## Sr8H8Br7Cl in C2/m, dopant pair: middle
HSE06@PBE results
theoretical largest gap near E_F: 4.847 eV
theoretical highest occupied to lowest unoccupied eigenvalue gap: 4.847 eV

## KO3Br in R3m, (11-20) facet, 8.9 Å thin film
r²SCAN+D3(BJ)-ATM results
γ_surf: 0.3 J/m2